Compound & Symmetry & Theory & Result \\
\hline
Y5GaTe5 & C2/m & r²SCAN+rVV10 & density of states at the Fermi level with spin-orbit coupling 0.11 per eV per atom \\
Al4CuIrSc2 & Amm2 & r²SCAN & density of states at the Fermi level with spin-orbit coupling 0.38 per eV per atom; cohesive energy E_c including the spin-orbit interaction 4.80 eV/atom \\
Pt3SnY & I4mm & r²SCAN & density of states at the Fermi level with spin-orbit coupling 0.49 per eV per atom \\
BiMg7 & P-6m2 & r²SCAN & density of states at the Fermi level with spin-orbit coupling 0.38 per eV per atom \\
HgLi4Mg2Tl & P-4m2 & r²SCAN & density of states at the Fermi level with spin-orbit coupling 0.30 per eV per atom \\
Ca2Rh2Sn3 & C2/m & r²SCAN & density of states at the Fermi level with spin-orbit coupling 0.44 per eV per atom \\
Al2SnTa5 & Fmmm & r²SCAN & density of states at the Fermi level with spin-orbit coupling 0.67 per eV per atom \\
Au4Ga3La & P4/mmm & r²SCAN & density of states at the Fermi level with spin-orbit coupling 0.44 per eV per atom \\
CrCuGa2Ir4 & P4/mmm & r²SCAN & density of states at the Fermi level with spin-orbit coupling 0.33 per eV per atom \\
CaIrAl6 & P4/mmm & r²SCAN & density of states at the Fermi level with spin-orbit coupling 0.33 per eV per atom; cohesive energy E_c including the spin-orbit interaction 4.22 eV/atom \\
β-AuSe & C2/m & r²SCAN & density of states at the Fermi level with spin-orbit coupling 0.12 per eV per atom \\
As4Cs2Mg3Sn & Cm & r²SCAN+rVV10 & density of states at the Fermi level with spin-orbit coupling 0.006 per eV per atom \\
AlB2Ir5Zn2 & P4/mbm & r²SCAN & density of states at the Fermi level with spin-orbit coupling 0.24 per eV per atom; cohesive energy E_c including the spin-orbit interaction 5.47 eV/atom \\
CoIrGaAl & F-43m & r²SCAN & density of states at the Fermi level with spin-orbit coupling 0.24 per eV per atom \\
Ni3Pt6Rh2 & P-1 & r²SCAN & density of states at the Fermi level with spin-orbit coupling 1.00 per eV per atom; cohesive energy E_c including the spin-orbit interaction 5.06 eV/atom \\
PtAu & R-3m & r²SCAN & density of states at the Fermi level with spin-orbit coupling 0.70 per eV per atom \\
Ca3Tl5 & Cmcm & r²SCAN & density of states at the Fermi level with spin-orbit coupling 0.40 per eV per atom \\
Cr4SnTe8 & R-3m & r²SCAN+rVV10 & density of states at the Fermi level with spin-orbit coupling 0.32 per eV per atom \\
PdCuSb4 & P21/c & r²SCAN & density of states at the Fermi level with spin-orbit coupling 0.48 per eV per atom \\
AuCa2Si2 & C2/m & r²SCAN & density of states at the Fermi level with spin-orbit coupling 0.32 per eV per atom \\
BiC2GaY4 & P-6m2 & r²SCAN & density of states at the Fermi level with spin-orbit coupling 0.20 per eV per atom \\
Ir8Y3Zr & R3m & r²SCAN & density of states at the Fermi level with spin-orbit coupling 0.51 per eV per atom; cohesive energy E_c including the spin-orbit interaction 6.59 eV/atom \\
Pt4AlSi3 & Pm & r²SCAN & density of states at the Fermi level with spin-orbit coupling 0.20 per eV per atom; cohesive energy E_c including the spin-orbit interaction 5.55 eV/atom \\
C2Hf4Pd & Cmcm & r²SCAN & density of states at the Fermi level with spin-orbit coupling 0.42 per eV per atom \\
As4La5Te & Immm & r²SCAN+rVV10 & density of states at the Fermi level with spin-orbit coupling 0.23 per eV per atom \\
Ca4LaTe5 & I4/mmm & r²SCAN+rVV10 & density of states at the Fermi level with spin-orbit coupling 0.19 per eV per atom \\
BiSn3Te6 & P21/m & r²SCAN+rVV10 & density of states at the Fermi level with spin-orbit coupling 0.26 per eV per atom \\
BrCe2ISi2 & P3m1 & r²SCAN+rVV10 & density of states at the Fermi level with spin-orbit coupling 0.43 per eV per atom \\
Ba4Ir2CuZn & P-6m2 & r²SCAN+rVV10 & density of states at the Fermi level with spin-orbit coupling 0.69 per eV per atom \\
SbZr5 & C2/m & r²SCAN & density of states at the Fermi level with spin-orbit coupling 0.97 per eV per atom \\
Au3SrZn & I4mm & r²SCAN & density of states at the Fermi level with spin-orbit coupling 0.40 per eV per atom \\
Au3Ba2Ge & Pmm2 & r²SCAN & density of states at the Fermi level with spin-orbit coupling 0.50 per eV per atom \\